Compound, Space group, Case, Method, Result
Hf4Zn3In, Pmmm, -, DFT-r2SCAN, In 5p electron count per atom (filled states) 2.7; occupied In 5p band centre relative to EF -2.93 eV
Sr2Sc2O5, P4/mmm, -, r2SCAN shifted to the HSE06 gap, static refractive index n(0) 1.92; electronic dielectric constant 3.69; RI at 589 nm 1.96; Δn(λ → ∞) 0.014; birefringence at 589 nm 0.015; Abbe number (νd) 35
Sc2Hf5Zr4, C2/m, -, DFT-r2SCAN, density of states at the Fermi level 1.48 per eV per atom
SrNiScSe3, Cmcm, -, DFT-r2SCAN, mean atoms-in-molecules (AIM) charge on Sr 1.52 e; mean atoms-in-molecules (AIM) charge on Ni 0.31 e; mean atoms-in-molecules (AIM) charge on Sc 1.77 e; mean atoms-in-molecules (AIM) charge on Se -1.20 e
V3O2F6, P-1, -, r2SCAN+U, V 3d electron count per atom (filled states) 2.9; DOS-weighted average of E − E_VBM over occupied V 3d states -2.90 eV; O 2p electron count per atom (filled states) 4.8; DOS-weighted average of E − E_VBM over occupied O 2p states -3.86 eV; F 2p electron count per atom (filled states) 5.6; DOS-weighted average of E − E_VBM over occupied F 2p states -5.36 eV
Sc3Pt2Zn, P-3m1, -, DFT-r2SCAN, compression modulus 125 GPa
Ba2Cu2PaS5, C2/m, -, DFT-r2SCAN, magnetization M 0.0 μB per atom
RaSr3F8, Pm-3m, -, DFT-r2SCAN, E(VB) − E(VB−1) 0.23 eV
CaScTiIr2, I-4m2, -, DFT-r2SCAN, interband ε2 at 3 eV 13; interband ε2 at 5 eV 11
Ir4PtAl5, P4/mmm, 193Ir Mössbauer spectrum, DFT-r2SCAN, mean IS (vs. metallic Ir) -0.34 mm/s
YAg2Zn9, R-3m, -, DFT-r2SCAN, average imaginary part of the interband relative permittivity (800–2500 nm) 47
ScHf, Pmmn, -, DFT-r2SCAN, Sc 3d electron count per atom (filled states) 1.8; occupied Sc 3d band centre relative to EF -0.96 eV; Hf 5d electron count per atom (filled states) 3.1; occupied Hf 5d band centre relative to EF -1.22 eV
tetragonal Pt3Al, P4/mbm, -, DFT-r2SCAN, real permittivity ε′ at 633 nm 4.7; ε″(633 nm) 31
YAu4Sn, P6/mmm, -, DFT-r2SCAN, hyperbolic bandwidth 0.00 eV; average imaginary part of the interband relative permittivity (800–2500 nm) 50
LiMnO4·3H2O, P6_3mc, -, r2SCAN+rVV10, Pugh ratio (K/G) 1.68; longitudinal speed of sound 4.74 km/s; transverse acoustic velocity 2.73 km/s; mean sound speed 3.03 km/s; Debye temp. 438 K; minimum lattice thermal conductivity κ_min 1.3 W/m-K
Li2LaAlH8, P-1, -, DFT-r2SCAN, La 5d electron count per atom (filled states) 1.9; DOS-weighted average of E − E_VBM over occupied La 5d states -2.69 eV; La 4f electron count per atom (filled states) 0.2; DOS-weighted average of E − E_VBM over occupied La 4f states -1.37 eV; Al 3p electron count per atom (filled states) 2.1; DOS-weighted average of E − E_VBM over occupied Al 3p states -3.86 eV
epsilon-NiIn, P6/mmm, -, DFT-r2SCAN, modulus of rigidity (G) 58.5 GPa; modulus of elasticity 150 GPa; Poisson ratio 0.29; ρ_calc 8.46 g/cm^3; hydrostatic bulk modulus 118 GPa; AU 0.19
Tl4AsI7, C2/m, -, r2SCAN+rVV10, hull distance 72 meV atom⁻¹; E_coh 2.37 eV per atom; ρ_calc 6.08 g/cm^3; formation energy E_f calculated with spin–orbit coupling (SOC) -0.422 eV per atom
BaLaPd10, Pmmm, -, DFT-r2SCAN, hyperbolic bandwidth 0.00 eV; average imaginary part of the interband relative permittivity (800–2500 nm) 31
Ni5Al, Cmmm, -, DFT-r2SCAN, 3d-projected local density of states at the Fermi level per eV per nickel atom 0.68; 3p-projected local density of states at the Fermi level per eV per aluminum atom 0.15
MgTi2Ta, P4/mmm, -, DFT-r2SCAN, calculated band gap 0.0 eV
Cs2HfTe3, Cmcm, -, r2SCAN+rVV10, distance between the nearest hafnium and tellurium atoms 2.68 Å; distance between the nearest cesium and tellurium atoms 3.79 Å
Li6BiP, R-3m, -, r2SCAN shifted to the HSE06 gap+SOC, no(589 nm) 3.43; refractive index along the c axis at 589 nm 3.44
Na2MnSiO4(CO3), P2_1/m, -, r2SCAN+U, splitting between the top valence band and the next same-spin band 0.07 eV
BaAu2SnBi, I-4m2, -, r2SCAN+rVV10, Vzz(Bi) -42.0 ×10²¹ V/m²; Bi quadrupolar asymmetry parameter ηQ 0.00; abs(CQ) for Bi 429 MHz; highest Bi NQR frequency 71.5 MHz
CaYPd2P2, P-3m1, -, DFT-r2SCAN, ρλ along the worst axis 964 ×10⁻¹⁶ Ω m²
Sc2Ru3Ga, R-3m, -, DFT-r2SCAN, spontaneous magnetization 0.22 T; spin polarization at the Fermi level 24 %
La6PtSe5, C2/m, -, r2SCAN+rVV10, Se 4p electron count per atom (filled states) 4.5; occupied Se 4p band centre relative to EF -4.21 eV
Ti2AlSb3, P-4m2, -, DFT-r2SCAN, colour parameter L* 76; CIE 1976 a* coordinate 1; yellowness (b*) -2; chroma in the CIE L*a*b* colour space 2
Co2IO6, P2/m, -, r2SCAN+U, splitting between the top valence band and the next same-spin band 0.04 eV
antiperovskite Sc3InC, Pm-3m, -, DFT-r2SCAN, elastic constant C11 227 GPa; elastic constant C12 42.7 GPa; elastic constant C44 87.3 GPa
Zr4AuZn5, C2/m, -, DFT-r2SCAN, unscreened intraband plasma energy 3.08 eV; minimum Drude plasma frequency over polarization directions 2.35 eV; ħω of the lowest plasmon 14.76 eV; LSPR quality factor −ε′/ε″ (λ = 633 nm) 0.08; solar-weighted absorptance of an optically thick sample 44 %; daylight transmittance of a 10 nm film 31 %